Relaxed structures from a DFT study of H2O2 adsorbed on fluorinated anatase TiO2(101), with 5.2 terminal F and 5.2 bridging F per nm²

They can include metastable forms and reference structures, such as a clean host or a free molecule. Learned potentials proposed many of the starting structures, and made any amorphous part.

A slab (F24H2O86Ti48), relaxed in r2SCAN+rVV10 with the first 42 atoms held:
160
Lattice="11.3252 0 0 0 10.2475 0 0 0 32" pbc="T T F"
F 3.767 3.546 5.002
F 7.538 3.544 5.002
F 11.314 3.545 5
F 1.879 8.669 5.002
F 5.65 8.667 5.001
F 9.429 8.669 5.001
F 3.764 1.224 6.089
F 7.542 1.224 6.09
F 11.317 1.224 6.089
F 1.877 6.347 6.089
F 5.652 6.347 6.089
F 9.429 6.348 6.089
Ti 3.766 3.128 6.697
Ti 7.542 3.128 6.697
Ti 11.317 3.127 6.695
Ti 1.878 8.25 6.697
Ti 5.652 8.25 6.696
Ti 9.428 8.251 6.696
O 1.878 3.411 6.979
O 5.653 3.412 6.982
O 9.428 3.411 6.98
O 3.765 8.535 6.982
O 7.541 8.535 6.98
O 11.316 8.536 6.98
O 3.765 4.921 7.495
O 7.541 4.921 7.494
O 11.316 4.92 7.494
O 1.878 10.044 7.495
O 5.653 10.044 7.493
O 9.428 10.045 7.494
Ti 3.766 0.142 7.724
Ti 7.541 0.141 7.724
Ti 11.317 0.142 7.724
Ti 1.879 5.265 7.725
Ti 5.654 5.265 7.725
Ti 9.43 5.266 7.725
O 3.767 1.957 8.402
O 7.542 1.957 8.403
O 11.316 1.958 8.403
O 1.879 7.081 8.402
O 5.655 7.081 8.403
O 9.43 7.081 8.403
O 1.876 4.925 9.568
O 5.65 4.926 9.568
O 9.427 4.926 9.566
O 3.768 10.048 9.568
O 7.542 10.048 9.568
O 11.318 10.048 9.568
Ti 3.764 1.674 10.265
Ti 7.539 1.675 10.264
Ti 11.314 1.676 10.265
Ti 1.881 6.802 10.266
Ti 5.657 6.799 10.261
Ti 9.43 6.802 10.265
O 1.877 2.019 10.469
O 5.65 2.018 10.469
O 9.427 2.018 10.469
O 3.769 7.144 10.467
O 7.544 7.146 10.468
O 11.319 7.144 10.468
O 3.762 3.508 11.026
O 7.539 3.509 11.019
O 11.315 3.509 11.023
O 1.881 8.632 11.026
O 5.656 8.633 11.029
O 9.432 8.634 11.028
Ti 5.651 3.848 11.228
Ti 1.877 3.856 11.218
Ti 9.425 3.854 11.218
Ti 3.771 8.978 11.224
Ti 7.543 8.982 11.227
Ti 11.319 8.979 11.221
O 3.76 0.586 11.909
O 7.532 0.592 11.908
O 11.313 0.589 11.908
O 1.889 5.713 11.908
O 5.662 5.714 11.905
O 9.436 5.713 11.903
O 1.868 3.556 13.096
O 5.649 3.557 13.095
O 9.417 3.554 13.088
O 0.001 8.679 13.098
O 3.769 8.675 13.099
O 7.55 8.685 13.098
Ti 3.759 0.278 13.776
Ti 7.532 0.293 13.779
Ti 11.308 0.288 13.776
Ti 1.888 5.415 13.777
Ti 5.666 5.413 13.762
Ti 9.433 5.419 13.771
O 1.872 0.629 13.982
O 5.644 0.634 13.981
O 9.421 0.644 13.97
O 0.002 5.768 13.97
O 3.776 5.76 13.977
O 7.55 5.763 13.978
O 3.755 2.123 14.517
O 11.315 2.121 14.543
O 5.662 7.248 14.535
O 9.436 7.247 14.545
O 7.53 2.122 14.56
O 1.888 7.244 14.551
Ti 1.875 2.462 14.734
Ti 9.421 2.466 14.739
Ti 0.001 7.587 14.747
Ti 5.635 2.447 14.773
Ti 3.78 7.58 14.759
Ti 7.548 7.594 14.76
O 1.905 4.341 15.433
O 5.672 4.349 15.423
O 9.471 4.351 15.408
O 3.757 9.464 15.44
O 7.52 9.483 15.43
O 11.288 9.475 15.431
O 1.903 2.179 16.611
O 5.572 2.2 16.624
O 9.428 2.211 16.606
O 0.004 7.324 16.615
O 3.796 7.3 16.619
O 7.54 7.339 16.611
Ti 5.707 4.024 17.23
Ti 9.454 4.054 17.244
Ti 1.908 4.046 17.269
Ti 3.779 9.156 17.272
Ti 7.479 9.211 17.273
Ti 11.273 9.163 17.263
O 7.586 4.453 17.402
O 0.011 4.399 17.48
O 1.852 9.506 17.5
O 5.622 9.518 17.535
O 9.398 9.517 17.515
O 3.808 4.323 17.558
O 7.502 0.787 18.016
O 11.286 0.768 18.04
O 1.921 5.87 18.029
O 5.673 5.878 18.034
O 3.754 0.722 18.065
O 9.461 5.902 18.056
Ti 1.794 1.037 18.253
Ti 9.337 1.059 18.317
Ti 3.814 6.141 18.327
Ti 0.017 6.169 18.321
Ti 7.573 6.193 18.299
Ti 5.549 1.093 18.545
F 6.108 2.942 18.866
F 1.769 2.959 18.888
F 9.403 2.977 18.891
F 3.738 8.032 18.926
F 7.529 8.087 18.904
F 11.304 8.074 18.912
F 5.897 0.227 20.025
F 1.926 0.68 20.005
F 9.387 0.659 20.018
O 4.162 2.15 20.017
F 3.838 5.635 20.03
F 0.058 5.739 20.016
F 7.537 5.732 19.99
H 3.507 1.56 20.438
H 4.533 3.748 20.919
O 4.746 2.825 21.145

A slab (F24H2O86Ti48), relaxed in r2SCAN+rVV10 with the first 42 atoms held:
160
Lattice="11.3252 0 0 0 10.2475 0 0 0 32" pbc="T T F"
F 3.767 3.546 5.002
F 7.538 3.544 5.002
F 11.314 3.545 5
F 1.879 8.669 5.002
F 5.65 8.667 5.001
F 9.429 8.669 5.001
F 3.764 1.224 6.089
F 7.542 1.224 6.09
F 11.317 1.224 6.089
F 1.877 6.347 6.089
F 5.652 6.347 6.089
F 9.429 6.348 6.089
Ti 3.766 3.128 6.697
Ti 7.542 3.128 6.697
Ti 11.317 3.127 6.695
Ti 1.878 8.25 6.697
Ti 5.652 8.25 6.696
Ti 9.428 8.251 6.696
O 1.878 3.411 6.979
O 5.653 3.412 6.982
O 9.428 3.411 6.98
O 3.765 8.535 6.982
O 7.541 8.535 6.98
O 11.316 8.536 6.98
O 3.765 4.921 7.495
O 7.541 4.921 7.494
O 11.316 4.92 7.494
O 1.878 10.044 7.495
O 5.653 10.044 7.493
O 9.428 10.045 7.494
Ti 3.766 0.142 7.724
Ti 7.541 0.141 7.724
Ti 11.317 0.142 7.724
Ti 1.879 5.265 7.725
Ti 5.654 5.265 7.725
Ti 9.43 5.266 7.725
O 3.767 1.957 8.402
O 7.542 1.957 8.403
O 11.316 1.958 8.403
O 1.879 7.081 8.402
O 5.655 7.081 8.403
O 9.43 7.081 8.403
O 1.878 4.925 9.568
O 5.654 4.925 9.568
O 9.429 4.924 9.567
O 3.767 10.049 9.566
O 7.541 10.048 9.568
O 11.316 10.049 9.568
Ti 3.766 1.677 10.264
Ti 7.541 1.676 10.265
Ti 11.316 1.676 10.265
Ti 1.878 6.8 10.265
Ti 5.655 6.8 10.265
Ti 9.429 6.799 10.265
O 1.878 2.019 10.468
O 5.654 2.019 10.468
O 9.429 2.018 10.468
O 3.767 7.143 10.467
O 7.542 7.143 10.469
O 11.316 7.143 10.468
O 3.766 3.509 11.024
O 7.541 3.508 11.024
O 11.316 3.508 11.025
O 1.879 8.633 11.024
O 5.654 8.633 11.024
O 9.429 8.632 11.027
Ti 1.878 3.855 11.221
Ti 5.654 3.855 11.222
Ti 9.429 3.854 11.223
Ti 3.767 8.978 11.219
Ti 7.542 8.979 11.222
Ti 11.316 8.979 11.222
O 3.766 0.589 11.905
O 7.542 0.588 11.908
O 11.315 0.589 11.908
O 1.878 5.713 11.907
O 5.655 5.713 11.907
O 9.43 5.71 11.906
O 1.877 3.556 13.094
O 5.654 3.555 13.094
O 9.428 3.553 13.096
O 3.767 8.677 13.091
O 7.54 8.679 13.096
O 11.319 8.68 13.096
Ti 3.766 0.289 13.773
Ti 7.541 0.285 13.777
Ti 11.315 0.286 13.776
Ti 1.879 5.412 13.774
Ti 5.656 5.411 13.775
Ti 9.43 5.407 13.774
O 1.877 0.634 13.976
O 5.654 0.634 13.977
O 9.428 0.635 13.978
O 3.767 5.762 13.974
O 7.543 5.757 13.977
O 11.317 5.757 13.978
O 3.766 2.121 14.536
O 7.541 2.121 14.54
O 11.315 2.122 14.54
O 1.877 7.245 14.544
O 5.657 7.245 14.544
O 9.43 7.246 14.525
Ti 1.877 2.459 14.747
Ti 5.654 2.459 14.748
Ti 3.767 7.585 14.743
Ti 7.546 7.583 14.749
Ti 11.314 7.583 14.749
Ti 9.428 2.458 14.754
O 1.882 4.347 15.428
O 5.654 4.347 15.427
O 9.43 4.346 15.432
O 3.763 9.472 15.42
O 7.547 9.468 15.435
O 11.307 9.469 15.434
O 1.876 2.192 16.607
O 5.655 2.192 16.608
O 9.427 2.189 16.615
O 3.768 7.322 16.605
O 7.572 7.308 16.609
O 11.291 7.311 16.611
Ti 1.882 4.036 17.259
Ti 5.656 4.038 17.26
Ti 9.429 4.027 17.263
Ti 3.764 9.168 17.254
Ti 7.539 9.159 17.269
Ti 11.313 9.159 17.267
O 3.769 4.363 17.513
O 7.544 4.373 17.51
O 11.317 4.369 17.512
O 1.88 9.509 17.487
O 5.647 9.512 17.484
O 9.426 9.464 17.558
O 3.763 0.764 18.035
O 7.545 0.751 18.037
O 11.309 0.753 18.031
O 1.884 5.88 18.01
O 5.655 5.881 18.01
O 9.43 5.874 18.054
Ti 1.876 1.038 18.322
Ti 5.651 1.039 18.324
Ti 3.772 6.166 18.31
Ti 7.55 6.167 18.319
Ti 11.321 6.16 18.319
Ti 9.426 1.028 18.351
F 1.875 2.941 18.907
F 5.664 2.944 18.907
F 9.427 2.944 18.911
F 0.114 8.059 18.9
F 3.765 8.074 18.897
F 7.397 8.056 18.891
F 1.869 0.605 20.014
F 5.647 0.611 20.015
F 9.436 0.659 20.048
F 0.041 5.743 20.022
F 7.488 5.726 20.027
F 3.771 5.756 20.009
O 9.455 7.86 20.64
H 10.221 7.615 21.177
H 7.937 7.112 21.457
O 8.421 7.928 21.652

A slab (F24H2O86Ti48), relaxed in r2SCAN+rVV10 with the first 42 atoms held:
160
Lattice="11.3252 0 0 0 10.2475 0 0 0 32" pbc="T T F"
F 3.767 3.546 5.002
F 7.538 3.544 5.002
F 11.314 3.545 5
F 1.879 8.669 5.002
F 5.65 8.667 5.001
F 9.429 8.669 5.001
F 3.764 1.224 6.089
F 7.542 1.224 6.09
F 11.317 1.224 6.089
F 1.877 6.347 6.089
F 5.652 6.347 6.089
F 9.429 6.348 6.089
Ti 3.766 3.128 6.697
Ti 7.542 3.128 6.697
Ti 11.317 3.127 6.695
Ti 1.878 8.25 6.697
Ti 5.652 8.25 6.696
Ti 9.428 8.251 6.696
O 1.878 3.411 6.979
O 5.653 3.412 6.982
O 9.428 3.411 6.98
O 3.765 8.535 6.982
O 7.541 8.535 6.98
O 11.316 8.536 6.98
O 3.765 4.921 7.495
O 7.541 4.921 7.494
O 11.316 4.92 7.494
O 1.878 10.044 7.495
O 5.653 10.044 7.493
O 9.428 10.045 7.494
Ti 3.766 0.142 7.724
Ti 7.541 0.141 7.724
Ti 11.317 0.142 7.724
Ti 1.879 5.265 7.725
Ti 5.654 5.265 7.725
Ti 9.43 5.266 7.725
O 3.767 1.957 8.402
O 7.542 1.957 8.403
O 11.316 1.958 8.403
O 1.879 7.081 8.402
O 5.655 7.081 8.403
O 9.43 7.081 8.403
O 1.877 4.925 9.569
O 5.652 4.926 9.569
O 9.428 4.925 9.567
O 3.766 10.049 9.566
O 7.542 10.049 9.567
O 11.317 10.048 9.568
Ti 3.766 1.677 10.264
Ti 7.54 1.677 10.264
Ti 11.315 1.677 10.264
Ti 1.879 6.8 10.266
Ti 5.656 6.798 10.262
Ti 9.429 6.8 10.265
O 1.878 2.02 10.468
O 5.652 2.021 10.469
O 9.428 2.019 10.468
O 3.767 7.142 10.466
O 7.543 7.143 10.469
O 11.317 7.143 10.47
O 3.764 3.508 11.029
O 7.541 3.509 11.025
O 11.316 3.509 11.024
O 1.879 8.632 11.024
O 5.655 8.633 11.023
O 9.43 8.633 11.026
Ti 1.878 3.856 11.221
Ti 5.653 3.851 11.232
Ti 9.427 3.854 11.222
Ti 3.769 8.976 11.218
Ti 7.541 8.98 11.223
Ti 11.317 8.98 11.22
O 3.765 0.586 11.903
O 7.536 0.591 11.905
O 11.315 0.589 11.906
O 1.883 5.712 11.91
O 5.656 5.715 11.908
O 9.432 5.712 11.907
O 1.87 3.555 13.098
O 5.654 3.559 13.099
O 9.427 3.553 13.093
O 3.768 8.675 13.091
O 7.544 8.683 13.094
O 11.321 8.681 13.098
Ti 3.764 0.286 13.769
Ti 7.537 0.292 13.775
Ti 11.313 0.292 13.774
Ti 1.881 5.411 13.779
Ti 5.66 5.409 13.768
Ti 9.43 5.413 13.775
O 1.874 0.637 13.97
O 5.65 0.63 13.982
O 9.427 0.646 13.966
O 3.77 5.759 13.979
O 7.544 5.76 13.979
O 11.321 5.762 13.98
O 3.761 2.123 14.518
O 1.881 7.244 14.546
O 9.432 7.246 14.541
O 5.657 7.25 14.533
O 7.536 2.121 14.556
O 11.318 2.121 14.556
Ti 1.881 2.46 14.742
Ti 9.424 2.463 14.749
Ti 3.772 7.584 14.745
Ti 11.32 7.59 14.745
Ti 5.644 2.445 14.78
Ti 7.543 7.591 14.752
O 1.897 4.339 15.435
O 5.658 4.349 15.436
O 9.441 4.347 15.419
O 3.744 9.471 15.421
O 7.549 9.479 15.424
O 11.301 9.48 15.431
O 1.921 2.176 16.616
O 5.598 2.192 16.621
O 9.427 2.2 16.616
O 3.786 7.318 16.613
O 7.532 7.333 16.608
O 11.321 7.332 16.614
Ti 5.679 3.996 17.241
Ti 1.896 4.048 17.273
Ti 9.438 4.048 17.254
Ti 3.787 9.173 17.253
Ti 7.496 9.199 17.263
Ti 11.293 9.174 17.263
O 7.559 4.412 17.451
O 11.321 4.398 17.476
O 1.867 9.529 17.494
O 5.635 9.519 17.469
O 9.412 9.527 17.508
O 3.79 4.33 17.567
O 1.903 5.875 18.017
O 5.659 5.877 18.035
O 9.44 5.895 18.042
O 3.785 0.746 18.087
O 7.506 0.773 18.058
O 11.303 0.766 18.072
Ti 1.818 1.05 18.277
Ti 9.354 1.053 18.33
Ti 3.798 6.164 18.313
Ti 7.545 6.181 18.299
Ti 11.324 6.17 18.307
Ti 5.577 1.013 18.594
F 5.983 2.891 18.911
F 1.725 2.955 18.884
F 9.409 2.969 18.905
F 3.748 8.079 18.9
F 7.538 8.081 18.895
F 11.316 8.08 18.906
F 1.99 0.685 20.025
F 9.399 0.651 20.034
F 0.03 5.75 20.006
F 7.526 5.738 19.998
F 3.798 5.786 20.035
F 5.881 10.2 19.964
O 4.476 1.783 20.496
O 3.862 3.088 20.467
H 3.684 1.229 20.654
H 4.518 3.601 20.963

A slab (F24H2O86Ti48), relaxed in r2SCAN+rVV10 with the first 42 atoms held:
160
Lattice="11.3252 0 0 0 10.2475 0 0 0 32" pbc="T T F"
F 3.767 3.546 5.002
F 7.538 3.544 5.002
F 11.314 3.545 5
F 1.879 8.669 5.002
F 5.65 8.667 5.001
F 9.429 8.669 5.001
F 3.764 1.224 6.089
F 7.542 1.224 6.09
F 11.317 1.224 6.089
F 1.877 6.347 6.089
F 5.652 6.347 6.089
F 9.429 6.348 6.089
Ti 3.766 3.128 6.697
Ti 7.542 3.128 6.697
Ti 11.317 3.127 6.695
Ti 1.878 8.25 6.697
Ti 5.652 8.25 6.696
Ti 9.428 8.251 6.696
O 1.878 3.411 6.979
O 5.653 3.412 6.982
O 9.428 3.411 6.98
O 3.765 8.535 6.982
O 7.541 8.535 6.98
O 11.316 8.536 6.98
O 3.765 4.921 7.495
O 7.541 4.921 7.494
O 11.316 4.92 7.494
O 1.878 10.044 7.495
O 5.653 10.044 7.493
O 9.428 10.045 7.494
Ti 3.766 0.142 7.724
Ti 7.541 0.141 7.724
Ti 11.317 0.142 7.724
Ti 1.879 5.265 7.725
Ti 5.654 5.265 7.725
Ti 9.43 5.266 7.725
O 3.767 1.957 8.402
O 7.542 1.957 8.403
O 11.316 1.958 8.403
O 1.879 7.081 8.402
O 5.655 7.081 8.403
O 9.43 7.081 8.403
O 1.878 4.926 9.567
O 5.653 4.925 9.568
O 9.429 4.925 9.567
O 3.766 10.048 9.568
O 7.54 10.048 9.568
O 11.316 10.049 9.567
Ti 3.766 1.675 10.265
Ti 7.541 1.676 10.264
Ti 11.316 1.676 10.264
Ti 1.878 6.8 10.264
Ti 5.654 6.8 10.265
Ti 9.429 6.801 10.265
O 1.879 2.019 10.469
O 5.653 2.019 10.469
O 9.429 2.018 10.469
O 3.766 7.144 10.467
O 7.541 7.144 10.469
O 11.316 7.144 10.468
O 3.767 3.508 11.025
O 7.541 3.509 11.022
O 11.316 3.509 11.023
O 1.879 8.633 11.026
O 5.654 8.632 11.027
O 9.428 8.633 11.026
Ti 1.879 3.854 11.224
Ti 5.654 3.855 11.221
Ti 9.429 3.854 11.219
Ti 3.766 8.978 11.222
Ti 7.541 8.979 11.222
Ti 11.317 8.979 11.222
O 3.767 0.586 11.907
O 7.541 0.589 11.908
O 11.317 0.589 11.907
O 1.88 5.714 11.906
O 5.652 5.713 11.908
O 9.429 5.713 11.905
O 1.877 3.558 13.094
O 5.657 3.556 13.095
O 9.427 3.554 13.091
O 3.766 8.676 13.098
O 7.54 8.679 13.097
O 11.316 8.679 13.095
Ti 3.766 0.283 13.775
Ti 7.541 0.287 13.776
Ti 11.317 0.288 13.775
Ti 1.878 5.41 13.772
Ti 5.654 5.41 13.776
Ti 9.429 5.413 13.773
O 1.88 0.63 13.979
O 5.654 0.631 13.979
O 9.428 0.637 13.975
O 3.766 5.76 13.978
O 7.54 5.76 13.976
O 11.317 5.761 13.974
O 3.767 2.123 14.519
O 7.538 2.121 14.545
O 11.318 2.122 14.54
O 1.879 7.246 14.542
O 5.653 7.245 14.544
O 9.428 7.245 14.541
Ti 5.65 2.458 14.747
Ti 9.43 2.462 14.743
Ti 7.54 7.585 14.749
Ti 1.883 2.454 14.755
Ti 3.765 7.584 14.752
Ti 11.317 7.585 14.751
O 1.882 4.347 15.43
O 5.647 4.344 15.431
O 9.431 4.349 15.42
O 3.77 9.469 15.437
O 7.542 9.472 15.431
O 11.317 9.473 15.429
O 1.909 2.186 16.604
O 5.619 2.184 16.61
O 9.429 2.199 16.607
O 3.763 7.311 16.619
O 7.539 7.319 16.611
O 11.32 7.319 16.61
Ti 1.871 4.019 17.254
Ti 5.654 4.036 17.264
Ti 9.429 4.041 17.253
Ti 0.001 9.171 17.262
Ti 3.76 9.159 17.27
Ti 7.545 9.166 17.264
O 3.762 4.339 17.549
O 7.546 4.394 17.475
O 11.311 4.387 17.482
O 1.884 9.498 17.515
O 5.653 9.5 17.519
O 9.432 9.495 17.514
O 7.544 0.759 18.023
O 11.321 0.762 18.02
O 1.884 5.875 18.026
O 5.643 5.874 18.032
O 9.43 5.887 18.044
O 3.762 0.751 18.07
Ti 5.664 1.044 18.319
Ti 9.444 1.043 18.318
Ti 3.759 6.153 18.32
Ti 7.544 6.165 18.317
Ti 11.318 6.167 18.317
Ti 1.894 1.037 18.391
F 1.731 2.921 18.896
F 5.804 2.945 18.887
F 9.426 2.952 18.899
F 3.77 8.056 18.915
F 7.539 8.068 18.908
F 11.323 8.07 18.905
F 1.794 0.493 20.039
F 5.669 0.647 20.032
F 9.43 0.63 20.015
F 0.016 5.739 20.012
F 3.744 5.739 20.038
F 7.524 5.733 20.011
O 3.761 2.596 20.639
H 4.286 2.13 21.304
H 3.075 4.216 21.289
O 2.814 3.302 21.478
